Calculated properties

Formula	Space group	Functional	Result
La2 Mn1 Rh3 Sb4	P-4m2, tetragonal	r2SCAN meta-GGA	mean Bader basin volume (La) 22.9 Å³; mean Bader basin volume (Mn) 14.9 Å³; mean Bader basin volume (Rh) 21.6 Å³; mean Bader basin volume (Sb) 24.2 Å³
In1 Pd4 Si3 Y2	P-4m2, tetragonal	r2SCAN meta-GGA	mean Bader basin volume (Y) 15.6 Å³; mean Bader basin volume (Pd) 20.8 Å³; mean Bader basin volume (In) 18.1 Å³; mean Bader basin volume (Si) 16.1 Å³
Re1 Tc1	P-6m2, hexagonal	r2SCAN meta-GGA	mean Bader basin volume (Re) 15.0 Å³; mean Bader basin volume (Tc) 13.9 Å³
Ga1 Ir1 O7 Sr3	Cm, monoclinic	r2SCAN meta-GGA	mean Bader basin volume (Sr) 16.2 Å³; mean Bader basin volume (Ga) 7.1 Å³; mean Bader basin volume (Ir) 11.0 Å³; mean Bader basin volume (O) 13.1 Å³